Calculated properties

## W in Im-3m, randomly distributed substitutional Cu on W sites, c = 6.0/100 per lattice site
GGA-PBEsol results
shortest distance from Cu to the nearest Cu: 2.58 Å
shortest distance from Cu to the nearest W: 2.65 Å
shortest distance from W to the nearest W: 2.65 Å

## CaF2 in Fm-3m, Sn migration by the interstitial mechanism, path: the lowest for long-range travel, charge 0
r2SCAN meta-GGA results
remark: depends on the cell's size; a rival form or path lies close; not checked against measurements
migration barrier at a hydrostatic volume change of -1.5%: 1.195 eV
migration barrier at -2% biaxial strain in the (001) plane in the most favourable orientation: 1.048 eV
migration barrier at -1% strain under uniaxial stress along [110] in the most favourable orientation: 1.075 eV
migration barrier at +1% strain under uniaxial stress along [110] in the most favourable orientation: 1.011 eV

## m-HfO2, pair made of F on the O site and Lu on the Hf site, on O bonded to 3 Hf at 2.08 Å on average, magnetization 0 μB per cell at charge 0 and 1 μB per cell at charge -1
DD-r²SCAN results
remark: depends on the cell's size; from an extrapolated curve; such values missed their lab check
relaxation energy (charge -1, from the geometry of charge 0): 0.90 eV
Huang Rhys factor (charge -1, from the geometry of charge 0): 23

## free-standing (011) slab of polar orthorhombic (Pca21) ZrO2 with 8 cation layers, polar axis along c, under -1.5% biaxial strain, clean surfaces
r²SCAN+rVV10 results
remark: not checked against measurements; it may have no barrier to the lower form; only metastable; the k-mesh can miss a band edge
ionisation energy (polarization's positive face): 4.54 eV
ionisation energy (polarization's negative face): 6.32 eV
electron affinity (polarization's positive face): 1.84 eV
electron affinity (polarization's negative face): 3.61 eV
calculated band gap (counting any surface states): 2.71 eV